Calculated properties

Formula  Symmetry  Case  Theory  Remark  Result  experimental value
SnPb2CGe2  I-4m2  -  PBEsol  -  density of states within about 0.2 eV of the Fermi level 0.291 states/eV per atom  -
MnP-type iron(III) phosphide  Pnma  -  rSCAN  -  density of states within about 0.2 eV of the Fermi level 0.114 states/eV per atom; largest spin moment on one atom 1.368 μB  ordered moment 0.46 μB (for Fe, 4.2 K, Fe I site)
L11 NiCu  R-3m  -3.6% biaxial strain in the (0001) plane  PBE  -  density of states within about 0.2 eV of the Fermi level 0.753 states/eV per atom; mean Fermi velocity 3.979 10⁵ m/s  -
ordered W0.4Mo0.6  C2/m  -0.75% strain applied along the [100] axis  PBEsol  -  density of states within about 0.2 eV of the Fermi level 0.544 states/eV per atom; energy relative to the unstrained cell 1.160 meV/atom; uniaxial stress, positive in tension -3.038 GPa  -
Nb2CN  R-3m  -  r2SCAN+rVV10  -  density of states within about 0.2 eV of the Fermi level 0.285 states/eV per atom; mean Fermi velocity 7.608 10⁵ m/s  -
IrCoAl4  Cmmm  -  PBEsol  -  density of states within about 0.2 eV of the Fermi level 0.424 states/eV per atom  -
FeCoPtNi  Pmmm  (001) in-plane biaxial strain of +1.5%  rVV10  -  density of states within about 0.2 eV of the Fermi level 0.702 states/eV per atom; mean Fermi velocity 3.426 10⁵ m/s; spin polarisation near the Fermi level -51.62 %; largest spin moment on one atom 2.887 μB  -
FeNi9  P-6m2  -  PBE  -  density of states within about 0.2 eV of the Fermi level 1.737 states/eV per atom; spin polarisation near the Fermi level -79.54 %; largest spin moment on one atom 2.465 μB  Fe0.1Ni0.9 (alloy, Fm-3m): ordered moment 2.58 μB (polycrystal, for Fe, 298 K, disordered, neutron scattering)
Mo2ReS5Se  -  sheet, +1% uniaxial strain along a shortest lattice vector  WC  -  density of states within about 0.2 eV of the Fermi level 0.455 states/eV per atom  -
Hf2TiNb2N5  Immm  (010) in-plane biaxial strain of +1.5%  PBE  -  density of states within about 0.2 eV of the Fermi level 0.440 states/eV per atom; energy relative to the unstrained cell 9.776 meV/atom; mean in-plane stress, positive in tension 9.046 GPa  -
Hf3Ta  Pmm2  -  PBEsol  -  density of states within about 0.2 eV of the Fermi level 1.105 states/eV per atom; mean Fermi velocity 3.119 10⁵ m/s  -
CuSn4  Ccce  -1.5% biaxial strain in the (010) plane  PBE  -  density of states within about 0.2 eV of the Fermi level 0.449 states/eV per atom; energy relative to the unstrained cell 4.525 meV/atom; mean in-plane stress, positive in tension -2.034 GPa  -
ZnSiP2  P3m1  -  r2SCAN+rVV10  -  density of states within about 0.2 eV of the Fermi level 0.168 states/eV per atom; mean Fermi velocity 3.388 10⁵ m/s  -
TiPtTe4  P2/m  external pressure of 6 GPa  LDA  -  density of states within about 0.2 eV of the Fermi level 0.610 states/eV per atom; largest spin moment on one atom 0.000 μB  -
MnP-type NiSi  Pnma  -3% biaxial strain in the (001) plane, other dimensions held  PBE  -  density of states within about 0.2 eV of the Fermi level 0.283 states/eV per atom; mean in-plane stress, positive in tension -14.24 GPa  -
CaSrSn2Se6  Fm-3m  -  PBEsol  -  density of states within about 0.2 eV of the Fermi level 0.486 states/eV per atom; energy relative to the Imm2 structure 235.3 meV/atom  -
cubic LaFeO3  Pm-3m  at 5 GPa  PBEsol+U  -  density of states within about 0.2 eV of the Fermi level 0.090 states/eV per atom; spin polarisation near the Fermi level -1.84 %  -
Fe3CoMn3  Cm  +0.5% biaxial strain in the (100) plane  PBEsol  doubtful  density of states within about 0.2 eV of the Fermi level 1.554 states/eV per atom; energy relative to the unstrained cell 0.758 meV/atom; mean in-plane stress, positive in tension 2.357 GPa  -
SnAs2Te4  I-4m2  -  r2SCAN  -  density of states within about 0.2 eV of the Fermi level 0.562 states/eV per atom  -
Ag6GaSn  Pmm2  -  LDA  -  density of states within about 0.2 eV of the Fermi level 0.263 states/eV per atom  -
PtGe3Se3Te  P4/mmm  -  PBEsol  -  density of states within about 0.2 eV of the Fermi level 0.305 states/eV per atom  -
Pd3In2  R-3m  same cell size and shape as Li3In2  vdW-DF-C09  -  density of states within about 0.2 eV of the Fermi level 0.424 states/eV per atom  -
Ta2Ru2PtCo3  C2/m  -  PBEsol  -  density of states within about 0.2 eV of the Fermi level 0.981 states/eV per atom  -
TaNb2WRu2  P4mm  +0.75% biaxial strain in the (110) plane  rev-vdW-DF2  -  density of states within about 0.2 eV of the Fermi level 0.869 states/eV per atom  -
NbMoSe4  -  nanosheet, under an in-plane biaxial strain of -1.6%  r2SCAN  -  density of states within about 0.2 eV of the Fermi level 0.637 states/eV per atom  -
CdPbS2  P4/mmm  -  PBEsol+D3(BJ)  -  density of states within about 0.2 eV of the Fermi level 0.144 states/eV per atom  -
MnNiAl4  I4/mmm  -  optB88-vdW  -  density of states within about 0.2 eV of the Fermi level 0.357 states/eV per atom  -
AgAuPb4  I422  -  PBEsol  -  density of states within about 0.2 eV of the Fermi level 0.383 states/eV per atom  -
W2MoC3  P-6m2  +2% strain applied along the [11-20] axis  MS2  -  density of states within about 0.2 eV of the Fermi level 0.174 states/eV per atom  -
TiNbGe2Si2  C2  (100) in-plane biaxial strain of -0.8%  PBEsol  -  density of states within about 0.2 eV of the Fermi level 0.286 states/eV per atom  -
ordered ZnSe0.5Te0.5  R-3m  -  PBEsol  -  density of states within about 0.2 eV of the Fermi level 0.313 states/eV per atom; mean Fermi velocity 6.365 10⁵ m/s  -
MnP-type tungsten monophosphide  Pnma  -  r2SCAN+SOC  -  density of states within about 0.2 eV of the Fermi level 0.382 states/eV per atom  -